Relaxed structures from a DFT study of RuCp2 adsorbed on hydroxylated MgO(111), with 13.1 bridging OH per nm²

They can include metastable forms and reference structures, such as a clean host or a free molecule. Learned potentials proposed many of the starting structures, and made any amorphous part.

A slab (C10H34Mg36O48Ru), relaxed in r2SCAN+rVV10 with the first 36 atoms held:
129
Lattice="10.2758 0 0 -5.1379 8.8991 0 0 0 30" pbc="T T F"
H 0.854 1.482 5
H 5.992 1.482 5
H 3.423 2.966 5
H 8.561 2.966 5
H 0.854 4.449 5
H 5.992 4.449 5
H -1.714 5.932 5
H 3.423 5.932 5
H 0.854 7.415 5
H 5.992 7.415 5
H -1.714 8.898 5
H 3.424 8.898 5
O 0.855 1.48 5.954
O 5.993 1.48 5.954
O 3.424 2.963 5.954
O 8.562 2.963 5.954
O 0.855 4.446 5.954
O 5.993 4.446 5.954
O -1.714 5.929 5.954
O 3.424 5.929 5.954
O 0.855 7.412 5.954
O 5.993 7.412 5.954
O -1.714 8.896 5.954
O 3.424 8.896 5.954
Mg 2.567 1.48 7.016
Mg 7.705 1.48 7.016
Mg -0.002 2.963 7.016
Mg 5.136 2.963 7.016
Mg 2.567 4.446 7.016
Mg 7.705 4.446 7.016
Mg -0.002 5.93 7.016
Mg 5.136 5.93 7.016
Mg -2.57 7.413 7.016
Mg 2.567 7.413 7.016
Mg -0.002 8.896 7.016
Mg 5.136 8.896 7.016
O 4.28 1.479 8.233
O 9.417 1.481 8.236
O 1.71 2.962 8.234
O 6.849 2.963 8.235
O -0.858 4.446 8.238
O 4.282 4.446 8.232
O 1.71 5.93 8.234
O 6.85 5.93 8.235
O -0.859 7.412 8.235
O 4.28 7.414 8.233
O -3.427 8.895 8.236
O 1.711 8.897 8.236
Mg 0.852 1.479 9.447
Mg 5.992 1.48 9.447
Mg 3.425 2.961 9.44
Mg 0.854 4.446 9.446
Mg 5.995 4.446 9.447
Mg 3.425 5.931 9.44
Mg 0.852 7.413 9.447
Mg 5.992 7.411 9.447
Mg -1.713 8.893 9.447
Mg 3.425 8.898 9.449
Mg 8.56 2.963 9.453
Mg -1.716 5.928 9.452
O 2.574 4.446 10.644
O 2.57 1.478 10.655
O 7.703 1.482 10.667
O -0.001 2.96 10.666
O 5.136 2.957 10.655
O 7.701 4.446 10.664
O -0.002 5.93 10.663
O 5.135 5.935 10.654
O -2.572 7.409 10.666
O 2.569 7.414 10.656
O -0.004 8.891 10.66
O 5.134 8.898 10.661
Mg 4.279 1.479 11.874
Mg 9.416 1.483 11.897
Mg 1.716 2.961 11.866
Mg 6.846 2.963 11.89
Mg -0.856 4.446 11.886
Mg 4.276 4.446 11.855
Mg 1.715 5.933 11.863
Mg 6.847 5.929 11.888
Mg -0.86 7.408 11.894
Mg 4.279 7.413 11.878
Mg -3.427 8.894 11.866
Mg 1.712 8.896 11.87
O 3.42 0.003 12.944
O 0.862 1.479 12.946
O 5.989 1.474 12.949
O 3.425 2.968 12.938
O 0.871 4.449 12.918
O 5.979 4.448 12.926
O 3.424 5.924 12.938
O 0.859 7.414 12.944
O 5.992 7.418 12.946
O 3.421 8.891 12.945
O 8.559 2.967 12.952
O -1.716 5.926 12.955
H 1.072 4.445 13.849
H 8.552 0.056 13.897
H 5.893 1.344 13.889
H 0.981 1.386 13.888
H 3.43 2.955 13.892
H -1.745 3.068 13.902
H 5.783 4.445 13.858
H -1.732 5.806 13.903
H 3.426 5.934 13.892
H 0.936 7.436 13.895
H 5.939 7.473 13.897
H -1.725 8.833 13.895
H 0.061 2.998 14.976
H 6.702 2.989 15.048
H 0.065 5.672 15.213
H 6.725 5.671 15.259
C 0.073 3.542 15.91
C 6.725 3.546 15.974
C 0.076 4.97 16.036
C 6.735 4.974 16.086
Ru -1.721 4.176 16.974
C 0.088 2.987 17.226
C 6.747 3.003 17.295
C 0.094 5.29 17.428
H 0.091 1.936 17.47
H 6.744 1.954 17.549
C 6.763 5.307 17.475
H -3.502 6.304 17.888
H 0.104 6.283 17.851
C 0.1 4.065 18.163
C 6.772 4.09 18.222
H 0.116 3.971 19.238
H 6.79 4.006 19.297

A slab (C10H34Mg36O48Ru), relaxed in r2SCAN+rVV10 with the first 36 atoms held:
129
Lattice="10.2758 0 0 -5.1379 8.8991 0 0 0 30" pbc="T T F"
H 0.854 1.482 5
H 5.992 1.482 5
H 3.423 2.966 5
H 8.561 2.966 5
H 0.854 4.449 5
H 5.992 4.449 5
H -1.714 5.932 5
H 3.423 5.932 5
H 0.854 7.415 5
H 5.992 7.415 5
H -1.714 8.898 5
H 3.424 8.898 5
O 0.855 1.48 5.954
O 5.993 1.48 5.954
O 3.424 2.963 5.954
O 8.562 2.963 5.954
O 0.855 4.446 5.954
O 5.993 4.446 5.954
O -1.714 5.929 5.954
O 3.424 5.929 5.954
O 0.855 7.412 5.954
O 5.993 7.412 5.954
O -1.714 8.896 5.954
O 3.424 8.896 5.954
Mg 2.567 1.48 7.016
Mg 7.705 1.48 7.016
Mg -0.002 2.963 7.016
Mg 5.136 2.963 7.016
Mg 2.567 4.446 7.016
Mg 7.705 4.446 7.016
Mg -0.002 5.93 7.016
Mg 5.136 5.93 7.016
Mg -2.57 7.413 7.016
Mg 2.567 7.413 7.016
Mg -0.002 8.896 7.016
Mg 5.136 8.896 7.016
O 4.279 1.481 8.236
O 9.417 1.48 8.238
O 1.71 2.963 8.235
O 6.849 2.963 8.237
O -0.859 4.446 8.235
O 4.281 4.446 8.233
O 1.71 5.928 8.232
O 6.849 5.929 8.236
O -0.859 7.413 8.233
O 4.281 7.413 8.234
O -3.428 8.897 8.235
O 1.71 8.898 8.234
Mg 5.993 1.482 9.447
Mg 3.422 2.965 9.447
Mg 0.853 4.445 9.448
Mg 5.994 4.445 9.449
Mg -1.714 5.929 9.448
Mg 3.424 5.927 9.441
Mg -4.282 7.415 9.446
Mg 0.852 7.412 9.441
Mg -1.718 8.896 9.447
Mg 3.423 8.897 9.447
Mg 0.854 1.482 9.451
Mg 8.562 2.965 9.454
O 2.564 7.408 10.645
O 2.564 1.482 10.665
O 7.701 1.48 10.668
O 0 2.967 10.663
O 5.138 2.964 10.66
O -2.568 4.447 10.667
O 2.572 4.445 10.654
O -0.007 5.932 10.656
O 5.137 5.928 10.657
O -2.574 7.417 10.659
O -0.005 8.894 10.655
O 5.137 8.897 10.662
Mg 1.708 0.001 11.893
Mg 4.278 1.48 11.865
Mg 9.417 1.478 11.886
Mg 1.711 2.965 11.886
Mg 6.851 2.963 11.897
Mg -0.857 4.449 11.892
Mg 4.281 4.447 11.879
Mg 1.713 5.933 11.856
Mg 6.849 5.929 11.871
Mg -0.858 7.414 11.873
Mg 4.281 7.407 11.862
Mg 1.706 8.892 11.869
O 5.988 1.474 12.947
O 3.428 2.961 12.945
O 0.864 4.455 12.928
O 5.99 4.451 12.945
O -1.718 5.936 12.95
O 3.419 5.932 12.938
O 0.857 7.408 12.938
O 5.992 7.408 12.944
O -1.707 8.895 12.944
O 3.42 8.88 12.92
O 0.854 1.483 12.955
O -1.709 2.963 12.951
H 3.375 0.038 13.895
H 5.826 1.418 13.885
H 0.756 1.563 13.902
H -1.62 2.939 13.902
H 3.481 2.977 13.897
H 6.049 4.425 13.896
H 0.964 4.613 13.861
H 3.428 5.927 13.892
H -1.791 6.106 13.885
H 5.963 7.349 13.895
H 0.844 7.409 13.892
H 3.33 8.709 13.852
H 7.669 1.416 14.919
H -0.801 4.579 14.981
H 9.982 0.104 15.301
H 1.502 3.24 15.369
C 8.094 1.163 15.881
C -0.382 4.311 15.942
C 9.326 0.461 16.084
C 0.845 3.602 16.147
Ru -0.797 2.44 16.979
C 7.543 1.458 17.166
C -0.94 4.601 17.224
H 6.616 1.979 17.353
H -1.864 5.129 17.409
C 9.531 0.324 17.491
C 1.041 3.456 17.555
H 1.876 2.968 18.032
H -5.045 8.738 17.966
C 8.429 0.941 18.16
C -0.063 4.072 18.221
H 8.291 1.001 19.228
H -0.206 4.131 19.288

A slab (C10H34Mg36O48Ru), relaxed in r2SCAN+rVV10 with the first 36 atoms held:
129
Lattice="10.2758 0 0 -5.1379 8.8991 0 0 0 30" pbc="T T F"
H 0.854 1.482 5
H 5.992 1.482 5
H 3.423 2.966 5
H 8.561 2.966 5
H 0.854 4.449 5
H 5.992 4.449 5
H -1.714 5.932 5
H 3.423 5.932 5
H 0.854 7.415 5
H 5.992 7.415 5
H -1.714 8.898 5
H 3.424 8.898 5
O 0.855 1.48 5.954
O 5.993 1.48 5.954
O 3.424 2.963 5.954
O 8.562 2.963 5.954
O 0.855 4.446 5.954
O 5.993 4.446 5.954
O -1.714 5.929 5.954
O 3.424 5.929 5.954
O 0.855 7.412 5.954
O 5.993 7.412 5.954
O -1.714 8.896 5.954
O 3.424 8.896 5.954
Mg 2.567 1.48 7.016
Mg 7.705 1.48 7.016
Mg -0.002 2.963 7.016
Mg 5.136 2.963 7.016
Mg 2.567 4.446 7.016
Mg 7.705 4.446 7.016
Mg -0.002 5.93 7.016
Mg 5.136 5.93 7.016
Mg -2.57 7.413 7.016
Mg 2.567 7.413 7.016
Mg -0.002 8.896 7.016
Mg 5.136 8.896 7.016
O 4.28 1.479 8.235
O 9.418 1.481 8.236
O 1.709 2.964 8.232
O 6.85 2.964 8.237
O -0.86 4.447 8.238
O 4.281 4.446 8.231
O 1.709 5.93 8.234
O 6.85 5.929 8.238
O -0.859 7.412 8.238
O 4.28 7.414 8.233
O -3.427 8.895 8.234
O 1.71 8.896 8.233
Mg 8.559 0 9.445
Mg 0.854 1.479 9.445
Mg 5.996 1.48 9.449
Mg 3.424 2.962 9.438
Mg 0.85 4.445 9.446
Mg 5.995 4.446 9.449
Mg 3.425 5.93 9.437
Mg 0.852 7.414 9.447
Mg 5.994 7.412 9.448
Mg -1.716 8.894 9.45
Mg 8.56 2.966 9.456
Mg -1.715 5.928 9.457
O 2.575 4.446 10.647
O 2.564 1.483 10.65
O 7.703 1.479 10.661
O -0.001 2.967 10.663
O 5.137 2.961 10.656
O 7.702 4.447 10.678
O -0.003 5.923 10.665
O 5.133 5.93 10.651
O -2.576 7.416 10.669
O 2.567 7.414 10.653
O 0.002 8.892 10.663
O 5.136 8.898 10.658
Mg 1.715 5.932 11.85
Mg 4.28 1.484 11.861
Mg 9.418 1.48 11.876
Mg 1.711 2.959 11.859
Mg 6.848 2.963 11.895
Mg -0.854 4.449 11.917
Mg 4.277 4.446 11.858
Mg 6.851 5.93 11.891
Mg -0.859 7.414 11.892
Mg 4.276 7.415 11.858
Mg -3.432 8.898 11.89
Mg 1.71 8.896 11.891
O 3.424 0.013 12.927
O 0.856 1.488 12.942
O 5.983 1.482 12.947
O 3.419 2.97 12.938
O 8.564 2.953 12.944
O 0.883 4.454 12.947
O 5.978 4.45 12.947
O 3.426 5.929 12.937
O 0.862 7.405 12.944
O 5.98 7.409 12.946
O 3.429 8.892 12.94
O -1.714 5.938 12.956
H 1.207 4.376 13.841
H 8.548 0.018 13.893
H 3.445 0.138 13.871
H 0.841 1.477 13.896
H 6.009 1.477 13.901
H -1.677 2.903 13.896
H 3.458 2.89 13.888
H 5.759 4.483 13.874
H -1.74 6.018 13.909
H 3.385 5.975 13.889
H 0.869 7.214 13.878
H 5.796 7.29 13.874
H -0.32 4.477 15.042
H -3.002 7.936 15.017
H 7.316 4.276 15.074
H -0.351 8.142 15.317
C -0.914 4.415 15.942
C -2.341 4.311 15.959
C -2.484 7.946 15.965
C -1.065 8.048 16.123
Ru -1.746 6.154 16.966
C 7.511 4.261 17.322
C -0.458 4.428 17.296
C -3.066 7.861 17.267
H -4.119 7.781 17.487
C -0.773 8.025 17.521
H 0.57 4.493 17.62
H 6.492 4.177 17.668
H 0.208 8.089 17.966
C -1.601 4.333 18.148
C -2.009 7.908 18.228
H -1.588 4.316 19.227
H -2.125 7.866 19.3
